Computed values

When a surface Hf atom (bonded to 6 O, and to Br of the adsorbate; 3.1 Å below the adsorbate-free surface's top heavy atom) beside reacted SiBr4 (split into Br3Si (on O) and Br (on Hf)) on a-HfO2 with OH coverage of 6.7 nm⁻² (coverage 0.84 per nm²) is calculated with HSE06 ΔSCF on r2SCAN+rVV10 geometries (remark: its lab check passed, but had no case like this; one small patch, and a learned potential made the glass; its calibration, in a metal, may not carry over; other products may be lower; less sure for a transition metal in a compound), the core-level Hf 4f7/2 binding energy (from the vacuum level of the adsorbate-free surface, calibrated to one measured line) is 21.08 eV.